With r²SCAN+SOC, we obtain for the Hg$_\text{Zn}$ defect in tetragonal TaRh$_{2}$Zn intermetallic (space group I4/mmm, no. 139) (1 out of 8) a density of states within about 0.4 eV of the Fermi level of 0.320 states/eV per atom.
Calculations on the Zn$_\text{Al}$ defect in tetragonal AlPt$_{3}$ (space group P4/mbm, no. 127) (with 12.5% zinc) with HSE06 (remark: doubtful: the k-mesh, or the interpolation on it, may be too coarse) yield a density of states within about 0.4 eV of the Fermi level of 0.426 states/eV per atom.
Calculations on the Pb$_\text{Rh}$ defect in B2 rhodium aluminide (space group Pm$\bar{3}$m, no. 221) (1 out of 16) with r2SCAN yield a density of states within about 0.4 eV of the Fermi level of 0.388 states/eV per atom.
Calculations on the neutral C$_\text{i}$ defect in orthorhombic Mo$_{2}$Ir$_{3}$B$_{5}$ (molybdenum iridium boride) (space group Imm2, no. 44) (50 atoms per supercell) with PBEsol yield a density of states within about 0.4 eV of the Fermi level of 0.404 states/eV per atom.